Simulation summary

Formula & Symmetry & Functional & Remark & Result \\
\hline
BaAgGa2Si & Imm2 & DFT (r2SCAN) & - & DOS at EF 0.29 per eV per atom \\
Na2Tm2B2TeO10 & P21/c & DFT (r2SCAN) & 4f levels left out & calculated derivative of the smallest direct gap with respect to ln V -3.59 eV; incompressibility K 114 GPa \\
Sc3MgCo & P21/m & DFT (r2SCAN) & - & Sc 3d PDOS per atom integrated over occupied states 1.9; centre of gravity of the occupied Sc 3d states with respect to the Fermi energy -1.25 eV; Co 3d PDOS per atom integrated over occupied states 7.9; centre of gravity of the occupied Co 3d states with respect to the Fermi energy -2.22 eV \\
Nb4MoMn5 & P4/mmm & DFT (r2SCAN) & - & average Bader volume of Nb 14.8 Å³; average Bader volume of Mo 16.6 Å³; average Bader volume of Mn 13.9 Å³ \\
Hf2ZrNbO & P4/mmm & DFT (r2SCAN) & - & electric field gradient Vzz at Hf 8.39 ×10²¹ V/m²; electric field gradient asymmetry η at the hafnium nucleus 0.16; magnitude of e²qQ/h at the Hf site 684 MHz; highest Hf NQR frequency 146 MHz; electric field gradient Vzz at Zr 3.50 ×10²¹ V/m²; electric field gradient asymmetry η at the zirconium nucleus 0.00 \\
SrIrSb2 & Immm & r2SCAN+rVV10 & - & average Bader volume of Sr 18.7 Å³; average Bader volume of Ir 25.3 Å³; average Bader volume of Sb 27.3 Å³ \\
MgCo5Ga4 & P4/mmm & r2SCAN + spin-orbit coupling & - & MCA constant 0.67 MJ/m³; MCA energy 0.10 meV per magnetic atom \\
NpHf2Se6 & C2/m & r2SCAN+rVV10 & - & effective mass of electrons 3.30 m_0 \\
C11H14ClNO3S & P-1 & r2SCAN+rVV10 & - & mean atomic volume 10.0 Å^3/atom \\
MgAu4Zn5 & C2/m & DFT (r2SCAN) & - & ρλ product along the least favorable axis 12.2 ×10⁻¹⁶ Ω m² \\
SrCaCu & Immm & DFT (r2SCAN) & - & electric field gradient Vzz at Sr -2.37 ×10²¹ V/m²; electric field gradient asymmetry η at the strontium nucleus 0.44; magnitude of e²qQ/h at the Sr site 17.5 MHz; highest Sr NQR frequency 2.86 MHz; electric field gradient Vzz at Ca 1.12 ×10²¹ V/m²; electric field gradient asymmetry η at the calcium nucleus 0.37 \\
ZnNiSnF6 & P312 & r2SCAN+U & - & incompressibility 79 GPa \\
CaUMo4O16 & P2/c & DFT (r2SCAN) & - & C11 117 GPa; C12 27.4 GPa; C13 32.7 GPa; C22 162 GPa; C23 86.1 GPa; C33 219 GPa \\
MnZr2TaO8 & C2/m & r2SCAN+U & - & average Bader volume of Mn 8.5 Å³; average Bader volume of Zr 10.1 Å³; average Bader volume of Ta 9.0 Å³; average Bader volume of O 13.4 Å³ \\
Ta3VIr4 & P2/m & DFT (r2SCAN) & - & shortest Ta–V distance 2.68 Å; shortest Ta–Ir distance 2.72 Å \\
Cs4Bi2CuCl12 & C2/m & r2SCAN+rVV10 & - & effective mass of electrons 4.10 m_0 \\